DFT results

tetragonal gadolinium cuprate (Gd2CuO4) (I4/mmm), uniaxially strained by -0.8% along [100] | optB86b-vdW+U+SOC | mean density of states in a window of roughly ±0.2 eV centred on E_F: 0.100 states/eV per atom | maximum spin magnetic moment on a single atom: 6.798 μ_B | max. abs. orbital moment on a single atom: 0.009 μ_B
tetragonal Ga4HfZn2Zr (I4/mmm), +1% (110) biaxial strain, out-of-plane dimension fixed | BLYP | mean density of states in a window of roughly ±0.2 eV centred on E_F: 0.288 states/eV per atom
orthorhombic Hg2MgSeTe2 (Immm), lattice fixed to that of MgCd2SeTe2 | PBEsol | mean density of states in a window of roughly ±0.2 eV centred on E_F: 0.439 states/eV per atom
Co2FeSi (Fm-3m), +1.8% shear strain between [001] and [110] | optPBE-vdW (remark: doubtful: the average over energy may be far from the value at the Fermi level itself, and can even change the other way) | mean density of states in a window of roughly ±0.2 eV centred on E_F: 1.214 states/eV per atom
cubic BiMnO3 (Pm-3m) | PBEsol | mean density of states in a window of roughly ±0.2 eV centred on E_F: 0.282 states/eV per atom | spin polarization near E_F: -22.45 % | maximum spin magnetic moment on a single atom: 3.028 μ_B [observed: BiMnO3 (monoclinic perovskite, C2): ordered moment = 3.2 μB (for Mn, 20 K, neutron powder diffraction)]
orthorhombic Au3W (Pmmn), +1.5% strain along [010], no Poisson relaxation | BLYP | mean density of states in a window of roughly ±0.2 eV centred on E_F: 1.254 states/eV per atom | energy relative to the unstrained structure: 2.675 meV/atom | σ_uniaxial (tensile > 0): 2.956 GPa
tetragonal Cu3SbSn2 (P4/mmm) | LAK (remark: doubtful) | mean density of states in a window of roughly ±0.2 eV centred on E_F: 0.389 states/eV per atom
tetragonal AlBaIn2Mn (P4/mmm) | PBEsol+SOC | mean density of states in a window of roughly ±0.2 eV centred on E_F: 0.450 states/eV per atom
cubic InPd (Pm-3m), (111)-plane biaxial strain: -3% | WC | mean density of states in a window of roughly ±0.2 eV centred on E_F: 0.348 states/eV per atom | mean carrier speed at the Fermi energy: 10.21 10⁵ m/s
tetragonal CoIr8 (I4/mmm) | r²SCAN | mean density of states in a window of roughly ±0.2 eV centred on E_F: 0.944 states/eV per atom | G_H: 224.8 GPa | Hill Young's modulus E_H: 559.7 GPa | elastic tensor component C11: 689.8 GPa | elastic tensor component C12: 165.9 GPa | elastic tensor component C13: 244.2 GPa
TiFe2Zn (P4/mmm), on the lattice of TiFe2Cd | PBEsol (remark: doubtful) | mean density of states in a window of roughly ±0.2 eV centred on E_F: 1.269 states/eV per atom | mean carrier speed at the Fermi energy: 1.572 10⁵ m/s | spin polarization near E_F: -60.27 % | G_H: 31.48 GPa | Hill Young's modulus E_H: 79.78 GPa | elastic tensor component C11: 103.2 GPa
Hf5MoCu2 (I4/mmm) | r²SCAN | mean density of states in a window of roughly ±0.2 eV centred on E_F: 0.984 states/eV per atom
Au4CuZnGa2 (P4/mmm), on the lattice of Rh4CuZnGa2 | PBEsol | mean density of states in a window of roughly ±0.2 eV centred on E_F: 0.217 states/eV per atom
Ni8Li (I4/mmm) | PBEsol | mean density of states in a window of roughly ±0.2 eV centred on E_F: 1.538 states/eV per atom | spin polarization near E_F: -74.68 % | G_H: 92.60 GPa | Hill Young's modulus E_H: 238.7 GPa | elastic tensor component C11: 339.8 GPa | elastic tensor component C12: 71.61 GPa
tetragonal Fe5Mn2Ti (I4/mmm) | r2SCAN+rVV10 (remark: doubtful) | mean density of states in a window of roughly ±0.2 eV centred on E_F: 0.766 states/eV per atom | spin polarization near E_F: -47.17 % | maximum spin magnetic moment on a single atom: 3.602 μ_B
tetragonal Fe3Ga4Mn (P4/mmm), lattice fixed to that of MnFe3Al4 | PBEsol | mean density of states in a window of roughly ±0.2 eV centred on E_F: 0.965 states/eV per atom | spin polarization near E_F: -64.50 % | maximum spin magnetic moment on a single atom: 2.199 μ_B | magnetocrystalline anisotropy energy (MAE, easy axis positive): 0.043 meV/atom | magneto-crystalline anisotropy energy (MAE) per volume (positive values favour an easy axis): 0.580 MJ/m³ | element-resolved orbital moment for the most magnetic element: 0.036 μ_B
orthorhombic CGaV3 (Cmcm) | TM (remark: doubtful: the cell isn't fully relaxed) | mean density of states in a window of roughly ±0.2 eV centred on E_F: 0.599 states/eV per atom
cubic CuInSn (F-43m), +2% strain along [100], no Poisson relaxation | MVS | mean density of states in a window of roughly ±0.2 eV centred on E_F: 0.333 states/eV per atom | mean carrier speed at the Fermi energy: 11.52 10⁵ m/s
CuAu-type IrNb, uniaxially strained by -2% along [001] | r²SCAN | mean density of states in a window of roughly ±0.2 eV centred on E_F: 0.766 states/eV per atom | mean carrier speed at the Fermi energy: 6.370 10⁵ m/s | σ_uniaxial (tensile > 0): -6.956 GPa
trigonal Ag4Au5Bi (P3m1), lattice fixed to that of Au5In4Bi | LDA+SOC | mean density of states in a window of roughly ±0.2 eV centred on E_F: 0.363 states/eV per atom
tetragonal Al2Ga2Lu (I4/mmm), (001)-plane biaxial strain: +1% | AM05 | mean density of states in a window of roughly ±0.2 eV centred on E_F: 0.419 states/eV per atom
orthorhombic Co2Mo3Rh2Ta (Fmm2) | r2SCAN+rVV10 | mean density of states in a window of roughly ±0.2 eV centred on E_F: 0.703 states/eV per atom
tetragonal PdPt5Ti4 (P4/mmm) | PBEsol | mean density of states in a window of roughly ±0.2 eV centred on E_F: 1.054 states/eV per atom | G_H: 88.29 GPa | Hill Young's modulus E_H: 233.8 GPa | elastic tensor component C11: 350.5 GPa | elastic tensor component C12: 129.2 GPa | elastic tensor component C13: 169.8 GPa
β-MoGe2 (I4/mmm), +2.4% biaxial strain in the (100) plane, other dimensions held | r²SCAN | mean density of states in a window of roughly ±0.2 eV centred on E_F: 0.212 states/eV per atom | mean carrier speed at the Fermi energy: 3.895 10⁵ m/s | energy relative to the unstrained structure: 21.66 meV/atom | mean biaxial stress (tension positive): 9.116 GPa